Calculations on a Si-for-Hf substitution neighboring interstitial Cu (Si_Hf–Cu_i) in monoclinic hafnium(IV) oxide in P21/c (in the q = +3 charge state) with r2SCAN yield a Bader charge of one Hf atom 3.2 Å from the defect center of 2.66 e, a Bader charge of one Hf atom 3.3 Å from the defect center of 2.65 e, a Bader charge of one Hf atom 3.4 Å from the defect center of 2.67 e, a Bader charge of one O atom 3.7 Å from the defect center of -1.36 e, a Bader charge of one Hf atom 3.9 Å from the defect center of 2.64 e and a Bader charge of one Hf atom 4.1 Å from the defect center of 2.67 e.